Computed values

Q: What does r²SCAN+rVV10 give for the etch step (*Si)GeF3 → *SiF + GeF2(g) (GeF2 leaving) on hydrogen-terminated silicon (111) with one Si-H bond per top-layer atom (1.15 nm² surface cell)?
A: The bond length d_Si–F in the product for the bond formed in the reaction is 1.62 Å.

Q: What does r²SCAN+rVV10 give for one He atom on free-standing graphene with a divacancy rebuilt as three pentagons and three heptagons?
A: The ZPE correction to the energy of the transition state for passing through, relative to the free gas is 0.172 eV.

Q: What does RPBE//rev-vdW-DF2 give for the reaction RhCl(CO)2* + Al* → Rh(CO)2* + AlCl* on Rh(100)?
A: The energy barrier measured from the isolated adsorbed reactants is 0.20 eV.

Task: estimate the PBEsol ΔSCF on r²SCAN+rVV10 geometries result for a Mo atom (bonded to O and 4 Cl, and to O of the surface) of intact adsorbed MoOCl4 on clean m-HfO2(-111) (θ = 0.76 nm⁻²) (remark: not checked against measurements; less sure, as electrons probably drifted into a level that the hole pulls down; less sure for a transition metal in a compound).
Answer: Mo 3d5/2 core-electron binding energy shift (ΔCEBE) from Mo attached to O and 4 Cl in gaseous MoOCl4 -2.19 eV

Q: What does r²SCAN on HSE06 geometries give for Cu on Zn's site next to N on O's site in wurtzite ZnO (space group P63mc) (charge -1, spin 1/2, about C3v symmetry, nucleus: Cu with 1 N at 1.87 Å and 3 O at 2.04 Å, part of the defect and with the most spin) (remark: transition-metal guests' couplings missed their lab check; the orbital term is left out, and may be large)?
A: The anisotropic part (A∥ − A_iso)/2 of the ⁶³Cu hyperfine interaction is 242 MHz.

Q: What does r²SCAN with a full core hole give for an O atom (of a hydroxyl; neighbours Ga at 1.88 Å (which has 4 O), Zn at 1.94 Å (4 O); H at 0.981 Å; 0.98 Å from the defect) at interstitial H (charge +1; as a hydroxyl; nearest metals Zn at 2.3 Å, Zn at 2.3 Å, Ga at 2.4 Å, Zn at 2.5 Å and Ga at 3.0 Å) in amorphous GaZnO_x (Ga/Zn = 1/1) (remark: such values missed their lab check; a learned potential made the glass)?
A: The chemical shift of the O K absorption edge onset vs. the same atom with the defect absent is 1.91 eV and the change in oxygen K-edge X-ray absorption centroid energy from that of the same atom without the defect is 1.23 eV.

Task: estimate the HISS result for oxygen-site nitrogen in zircon-type ZrSiO4 (spin magnetic moments of 1 and 0 μB in charge states 0 and -1, respectively).
Answer: ΔQ in the one-dimensional configuration coordinate diagram (0/-1) 2.14 amu^½ Å and ΔR_max between charge states 0 and -1 0.15 Å

Task: estimate the PBEsol on r²SCAN geometries result for Hf migration by the vacancy mechanism in ScAl (space group Pm-3m) (on Sc's site, paired with a vacancy of Sc) (remark: not checked against measurements; the whole cell distorts, so it may depend on the cell's size; activation energies built on it missed their lab check).
Answer: Em (3D) 1.84 eV and highest saddle-point energy for solute jumps, relative to the most stable solute–vacancy pair 1.84 eV

Q: What does BEEF-vdW on rescaled rev-vdW-DF2 geometries give for Nb-for-Si substitution at one site in the top plane of the Si-terminated C49-TiSi2(021) surface (lattice parameters a < c < b) (remark: the same calculation in rev-vdW-DF2 missed its lab check on pure metals; the real surface would probably be partly covered by its own adatoms; metastable, as the impurity lies lower away from the site)?
A: The E_f(Nb_Si) with respect to solid Nb and Si is 1.35 eV and the segregation energy ΔE_seg referenced to a like site 5.4 Å beneath the surface (negative values favour this site) is 0.10 eV.

Task: estimate the HSE06-D3(BJ)//r²SCAN+rVV10 result for the etch step (*O)SiF3 + HF(g) + HF(g) → *OH + HF(g) + SiF4(g) (HF breaking the last Si-O back bond, with a second HF as the proton's relay; once the site has reacted with 2 HF) on α-cristobalite SiO2(101) with 4.9 NH2 per nm² (1.63 nm² surface cell) (remark: r2SCAN+rVV10 missed its lab check on barriers; a higher saddle may lie on the way; a lower path may exist; the surface is metastable, as it has a lower form).
Answer: saddle-point energy relative to the separated-reactant asymptote 0.53 eV and energy barrier for the back reaction from the adsorbed product complex 1.34 eV

Q: What does LDA give for ZrSSe stacked AbC AcB on a HfSe2 layer, its S side down and Se side up (S-Zr-Se) (stacking sequence read from the bottom up, capital letters denote anions, lattice-matched by strain) (remark: not checked against measurements; rough, as the gap is nearly or fully closed)?
A: The calculated E_gap is 0.10 eV.

Task: estimate the PBEsol result for a lone Mn adatom at a square-microfaceted A step on Zn(0001) (remark: the adatom is metastable, as it's lower once it enters or rearranges the surface).
Answer: ΔE(terrace → step foot) -0.926 eV

Task: estimate the r²SCAN ΔSCF result for gallium-site copper in gallium(III) nitride (GaN) (charge -2, atom: Ga with 4 N at 1.88 to 1.98 Å, 3.2 Å from the defect) (remark: such values missed their lab check, which had only other elements).
Answer: ΔBE(Ga 2p) vs. defect-free bulk -0.98 eV, Ga 2p initial-state CLS vs. defect-free bulk -0.95 eV and ΔEB(Ga 2p) due to final-state effects (vs. the pristine host) -0.03 eV

Task: estimate the RPBE ΔSCF on r²SCAN+rVV10 geometries result for a surface Ir atom (bonded to 9 Ir, and to Br and Ti of the adsorbate; 1.2 Å below the adsorbate-free surface's top heavy atom) beside intact adsorbed TiBr4 on Ir(111)-(2×2) with 0.25 ML of O in fcc sites (θ = 0.98 nm⁻²) (remark: its lab check passed, but had no case like this; at best metastable, as a reacted form is lower; a bond of the surface opens).
Answer: binding energy of the Ir 4f7/2 photoemission line (zero at the Fermi level, calibrated using one measured line) 60.53 eV and binding energy offset of the iridium 4f7/2 photoemission peak from the substrate's own peak -0.28 eV

Task: estimate the PBEsol on HSE06 geometries result for an O vacancy with added N (charge -1; 6.8 Å into the amorphous In3GaZn2O8 from the interface; nearest its centre are N at 0.0 Å, In at 2.1 Å and In at 2.1 Å) in a stack of amorphous In3GaZn2O8 capped with amorphous Al2O3 (remark: atoms' shifts narrowly missed their lab check; one small model of the interface; includes a wider rearrangement of the stack).
Answer: initial-state O 1s XPS shift produced by the defect at a single atomic site 3.4 Å from its center -0.13 eV, initial-state Zn 2p XPS shift produced by the defect at a single atomic site 3.5 Å from its center -0.38 eV and initial-state Zn 2p XPS shift produced by the defect at a single atomic site 3.6 Å from its center 0.00 eV

Q: What does PBEsol on HSE06 geometries give for interstitial Ag in α-Al2O3 (space group R-3c) (charge +2, spin 1/2, about Ci symmetry, nucleus: Al with 6 O at 1.82 to 1.99 Å, 3.71 Å from the atom with the most spin, mean of 2 alike) (remark: the isotropic part lacks core polarization)?
A: The ²⁷Al isotropic hyperfine coupling constant is 3.53 MHz and the ²⁷Al dipolar hyperfine coupling b (A∥ = a_iso + 2b) is 0.98 MHz.

Task: estimate the r²SCAN molecular dynamics result for one impact of a neutral 25 eV Kr atom on clean Cu(111) (arriving at 90° to the surface plane, directed at a point 0.1 Å from the highest copper atom, line of approach 0.10 Å from top Cu and 1.36 Å from Cu 2.1 Å down from the top, target at 0 K, depths beneath the host's outermost atom, negative toward the vacuum) (remark: one trajectory, not a mean).
Answer: distance from the projectile to the nearest atom at 78 fs 2.71 Å, distance from the projectile to the nearest atom at 121.3 fs 2.91 Å, distance from the projectile to the nearest atom at 206.9 fs 3.48 Å, distance from the projectile to the nearest atom at 331.8 fs 3.21 Å, distance from the projectile to the nearest atom at 459 fs 3.20 Å and distance from the projectile to the nearest atom at 542.7 fs 4.51 Å

Q: What does BEEF-vdW on rev-vdW-DF2 geometries give for an ordered monolayer of the carboxylic acid C7H6O2 (R-COOH → RCOO* + ½ H2, R = phenyl) on bare θ-TaN(0001), ending in Ta (remark: this kind of calculation missed its lab check; at one density or more, a carboxylate has bent over, and binds through its carbon too; at one density or more, a packing with broken molecules is lower, so the layer may not last; at one density or more, a ring has leant over, and binds through its carbons)?
A: The packing density with the lowest energy per molecule among 3.36, 3.84 and 4.48 is 3.36 molecules/nm².

Task: estimate the collision-limit rate theory on PBE0-D3(BJ)//ωB97X-D3(BJ) result for the homogeneous gas-phase protolytic reaction between Ga(NH2)F2 and NH3 producing Ga(NH2)2F and HF (remark: the same calculation in ωB97M-V missed its lab check on rates; no saddle was found, and the real rate may be far lower; the pair may be trapped as a complex).
Answer: base-10 logarithm of an upper limit to the limiting high-pressure rate constant k∞ in cm³ molecule⁻¹ s⁻¹ at 100 °C -14.6, base-10 logarithm of an upper limit to the limiting high-pressure rate constant k∞ in cm³ molecule⁻¹ s⁻¹ at 200 °C -13.3, base-10 logarithm of an upper limit to the limiting high-pressure rate constant k∞ in cm³ molecule⁻¹ s⁻¹ at 300 °C -12.4 and base-10 logarithm of an upper limit to the limiting high-pressure rate constant k∞ in cm³ molecule⁻¹ s⁻¹ at 400 °C -11.8

Q: What does r2SCAN give for C-substituted BP (F-43m, 1.56% C occupancy on the P site, 6.7×10²⁰ cm⁻³) (periodic charge-neutral doping, pristine r2SCAN lattice constants) (remark: the same calculation in HSE06 missed its lab check)?
A: The Δm*_opt/m*_opt due to SOC (undoped host, rigid bands, same p) is 2 %.

Q: What does HISS give for a Ge dangling bond (backed by two Si and one Ge) near the interface of SiO2 on relaxed Si0.5Ge0.5(001) (1.4 Å into the Si0.5Ge0.5 from interface 1, total charge +1, reaction: Ge-H + H on an anion → bare Ge + H2) (remark: one path at one site in one model; the reactants have a lower arrangement; the same calculation in HSE06 missed its lab check)?
A: The relative IS energy (reference: neutral dangling bond alone + H2 gas + hole at Ev of Si0.5Ge0.5) is 0.17 eV.

Q: What does HISS give for Re on Ti's site in rutile TiO2 (space group P42/mnm) (net spin 3 μB at charge 0 and 4 μB at charge -1) (remark: the spin is unsure; depends on the cell's size; the host also self-traps holes; such values missed their lab check)?
A: The emission bandwidth at 0 K for hole capture by a center of charge -1 is 0.64 eV.

Q: What does rev-vdW-DF2 give for adsorbed AlCl3 on Al-terminated Al3Ta(110) carrying 8.6 pre-adsorbed F per nm² (surface cell area 1.4 nm²) (remark: this method missed its lab check on clean surfaces; the surface itself rearranges)?
A: The energy of adsorption (negative = exothermic) is -1.33 eV.

Q: What does HSE06 give for oxygen-site nitrogen paired with indium-site zinc in bixbyite indium sesquioxide (charge +2, spin 1, on the In site with 6 O at a mean 2.19 Å, about C1 symmetry, nucleus: In with 5 O at 2.09 to 2.18 Å, 2.68 Å from the atom with the most spin) (remark: the isotropic part lacks core polarization)?
A: The smallest-magnitude principal component of the indium-115 hyperfine interaction is -10.8 MHz, the intermediate-magnitude principal value of the ¹¹⁵In hyperfine tensor is -24.1 MHz and the ¹¹⁵In HFC tensor principal value of greatest magnitude is -25.2 MHz.

Q: What does binary-encounter-Bethe (BEB) theory on G0W0 levels//ωB97X-D3(BJ) give for gaseous RhOF2 (name: difluorooxorhodium) (remark: not checked against measurements)?
A: The kiz (Maxwellian, Te = 2 eV) is 6.9e-17 m³/s, the kiz (Maxwellian, Te = 3 eV) is 7.9e-16 m³/s, the kiz (Maxwellian, Te = 5 eV) is 6.8e-15 m³/s and the kiz (Maxwellian, Te = 10 eV) is 4.4e-14 m³/s.

Q: What does r2SCAN give for chlorine substituting for oxygen in amorphous InGaZnO4 generated with a cooling rate of 3 K/ps (original local environment of the O site: 1 Ga at 1.88 Å, 2 Zn at 2.02 and 2.10 Å, 1 In at 2.29 Å) (remark: a learned potential made the glass; not checked against measurements; one site in one model; includes a lasting rearrangement of the glass)?
A: The Fermi level, counted upwards from the conduction band minimum, at which the ion takes two electrons and parts into a neutral O vacancy and a distant ion (charge +1) is 0.79 eV.

Task: estimate the PBEsol on r²SCAN geometries result for solute In atoms in hafnium mononitride (HfN) (space group Fm-3m, no. 225) (chemical-potential range limited by precipitation of the pure elements or by vacancies forming spontaneously, without other compounds as competing phases) (remark: not checked against measurements).
Answer: equilibrium activation energy for diffusion by the interstitial mechanism, relative to its most stable site (Hf-rich limit) 11.23 eV and equilibrium activation energy for diffusion by the interstitial mechanism, relative to its most stable site (N-rich limit) 13.13 eV

Task: estimate the HSE06 result for the aluminum vacancy paired with the nitrogen vacancy in aluminium nitride (AlN) (spin magnetic moments of 1 and 0 μB in charge states -1 and -2, respectively) (remark: such values missed their lab check).
Answer: FWHM at 0 K of the luminescence from electron capture by a centre of charge -1 0.59 eV

Q: What does r²SCAN with a full core hole give for an O atom (neighbours Ga at 1.81 Å (which has 4 O), In at 2.05 Å (6 O), In at 2.08 Å (6 O); 3.52 Å from the defect) at an O vacancy (charge +2; the missing O was bonded to 2 In and 1 Ga; nearest metals Ga at 1.9 Å, In at 2.5 Å, In at 2.8 Å, In at 3.2 Å and In at 3.6 Å) in amorphous InGaO_x (In/Ga = 2/1) (remark: such values missed their lab check; a learned potential made the glass; includes a lasting rearrangement of the glass)?
A: The chemical shift of the O K absorption edge onset vs. the same atom with the defect absent is -0.35 eV and the change in oxygen K-edge X-ray absorption centroid energy from that of the same atom without the defect is 0.39 eV.

Q: What does PBEsol on HSE06 geometries give for silicon-site nickel in 3C-carborundum (space group F-43m, no. 216) (3C polytype, charge +1, spin 1/2, about C3v symmetry, nucleus: Si with 4 C at 1.87 to 1.91 Å, 3.08 Å from the atom with the most spin, mean of 6 alike)?
A: The Voronoi spin population of the atom is 0.002 electrons.

Task: estimate the r²SCAN on r²SCAN+rVV10 geometries result for reacted tBuOH (split into C4H9O (on Zr) and H (on O)) on clean m-ZrO2(-111) (θ = 0.75 nm⁻²) (remark: other products may be lower).
Answer: adsorbate-induced vacuum level shift relative to the adsorbate-free surface -0.26 eV

Task: estimate the HSE06-D3(BJ)//r²SCAN+rVV10 result for the reaction Br* + H* → HBr(g) (recombinative desorption) at an adatom and the nearest rest atom (Ge-Br and Sn-H) on otherwise clean Ge(111)-2×2 with adatoms (1.66 nm² surface cell) (remark: r2SCAN+rVV10 missed its lab check on barriers).
Answer: reaction barrier 1.13 eV, reverse barrier height with respect to the products in their adsorbed state 0.16 eV and Ea,overall incl. desorption (largest energy increase from any state to a later one) 1.30 eV